Computed values

At the DD-RSH-CAM level, interstitial Ti in Dy2O3 (Ia-3) shows a nearest-neighbour distance d$_{NN}$ of Ti (neighbour: O), charge +4 of 1.79 Å, a nearest-neighbour distance d$_{NN}$ of Ti (neighbour: O), charge +3 of 1.98 Å, a nearest-neighbour distance d$_{NN}$ of Ti (neighbour: O), charge +2 of 2.17 Å, a nearest-neighbour distance d$_{NN}$ of Ti (neighbour: O), charge +1 of 2.25 Å, a nearest-neighbour distance d$_{NN}$ of Ti (neighbour: O), charge 0 of 2.20 Å and a nearest-neighbour distance d$_{NN}$ of Ti (neighbour: O), charge -2 of 2.16 Å.